Calculations on C<sub>3</sub>Si<sub>5</sub> (space group R3m, rhombohedral) with LDA yield an E<sub>f</sub> of 0.05 eV per atom.
Calculations on Al<sub>3</sub>Pd<sub>6</sub>Nb<sub>2</sub>Ta (space group Cmmm, orthorhombic) with r2SCAN yield an E<sub>f</sub> of -0.62 eV per atom.
Calculations on Ni<sub>2</sub>RhZr<sub>3</sub> (space group P4/mmm, tetragonal) with PBEsol yield an E<sub>f</sub> of -0.49 eV per atom.
With SG4, we obtain for FrCsKLaI6 (space group F-43m) an E<sub>f</sub> of -1.58 eV per atom.
With r2SCAN+rVV10, we obtain for B<sub>5</sub>P<sub>3</sub>AsSb (space group R3m, rhombohedral) an E<sub>f</sub> of -0.15 eV per atom.
With optPBE-vdW, we obtain for BiSc<sub>2</sub>NaO<sub>6</sub> (space group R3, rhombohedral) an E<sub>f</sub> of -2.53 eV per atom.
With r2SCAN+SOC, we obtain for TlAgCs<sub>2</sub>Cl<sub>4</sub>F<sub>2</sub> (space group I4/mmm, tetragonal) an E<sub>f</sub> of -1.73 eV per atom.
Calculations on SrMg<sub>3</sub> (space group Fm-3m, cubic) with PBEsol yield an E<sub>f</sub> of -0.03 eV per atom.
With HSE06, we obtain for TaBiCaBaO<sub>6</sub> (space group R3, rhombohedral) an E<sub>f</sub> of -2.60 eV per atom.
With BEEF-vdW, we obtain for BeK<sub>2</sub>O<sub>2</sub> (space group I4/mmm, tetragonal) an E<sub>f</sub> of -1.86 eV per atom.
With LDA, we obtain for ZnCu<sub>2</sub>O<sub>4</sub> (space group I4<sub>1</sub>/amd, tetragonal) (remark: doubtful: it includes the strain energy of another functional's geometry) an E<sub>f</sub> of -0.91 eV per atom.
With rVV10, we obtain for Hg<sub>2</sub>AsI<sub>2</sub> (space group P-1, triclinic) an E<sub>f</sub> of -0.37 eV per atom.
Calculations on Pb2SiS4 (space group Ama2) with r2SCAN yield an E<sub>f</sub> of -0.76 eV per atom.
Calculations on CuAuTi<sub>4</sub> (space group P4/mmm, tetragonal) with PET-OMat-S (machine-learned potential) yield an E<sub>f</sub> of -0.25 eV per atom.
With r2SCAN+rVV10, we obtain for Cu<sub>2</sub>MgSiSe<sub>4</sub> (space group I-42m, tetragonal) an E<sub>f</sub> of -0.63 eV per atom.
Calculations on Ca4TeO3 (space group Pm-3m) with r2SCAN yield an E<sub>f</sub> of -2.19 eV per atom.
Calculations on ZnCd<sub>4</sub>Te<sub>5</sub> (space group I-4m2, tetragonal) with r2SCAN yield an E<sub>f</sub> of -0.56 eV per atom.
With AM05, we obtain for YLiS<sub>2</sub> (space group I4<sub>1</sub>/amd, tetragonal) (remark: doubtful: it includes the strain energy of another functional's geometry) an E<sub>f</sub> of -1.82 eV per atom.
With RPA@r2SCAN, we obtain for NaNO2 (space group Imm2) an E<sub>f</sub> of -0.94 eV per atom. Experimentally, it has a formation enthalpy of -358.7 kJ/mol (298 K).
Calculations on GaCd<sub>2</sub>CuTe<sub>4</sub> (space group I-42m, tetragonal) with PBEsol yield an E<sub>f</sub> of -0.29 eV per atom.
With PBEsol, we obtain for SrScAgTe3 (space group Cmcm) an E<sub>f</sub> of -1.10 eV per atom.
With r2SCAN+rVV10, we obtain for Ge<sub>2</sub>Y<sub>2</sub>S<sub>5</sub> (space group P-3m1, trigonal) an E<sub>f</sub> of -1.40 eV per atom.
Calculations on SnBaTeO<sub>6</sub> (space group P-6c2, hexagonal) with LDA (remark: doubtful: it includes the strain energy of another functional's geometry) yield an E<sub>f</sub> of -2.15 eV per atom.
With SevenNet-0 (machine-learned potential), we obtain for Nb<sub>3</sub>TaC<sub>2</sub>N<sub>2</sub> (space group P3m1, trigonal) an E<sub>f</sub> of -0.55 eV per atom.
Calculations on Sn<sub>2</sub>AsTe (space group R-3m, rhombohedral) with LDA yield an E<sub>f</sub> of -0.12 eV per atom.
Calculations on SnCa<sub>2</sub>F<sub>8</sub> (space group C2/m, monoclinic) with r2SCAN yield an E<sub>f</sub> of -3.56 eV per atom.
Calculations on Heusler SnFeCo<sub>2</sub> with r2SCAN yield an E<sub>f</sub> of -0.07 eV per atom.
With RPA@PBEsol, we obtain for RhFe (space group Pmma, orthorhombic) (remark: not the ground state; doubtful: it includes the strain energy of another functional's geometry) an E<sub>f</sub> of 0.04 eV per atom.
With PBEsol, we obtain for Hf2CoP (space group Amm2) an E<sub>f</sub> of -0.97 eV per atom.
Calculations on BiSnAg<sub>4</sub> (space group P4/mmm, tetragonal) with HSE06 yield an E<sub>f</sub> of 0.06 eV per atom.
With LDA, we obtain for KRbNa2Se2 (space group P4mm) (remark: doubtful: it includes the strain energy of another functional's geometry) an E<sub>f</sub> of -1.11 eV per atom.
Calculations on Ba3Bi2 (space group P-3m1) with SevenNet-0 (machine-learned potential) yield an E<sub>f</sub> of -1.00 eV per atom.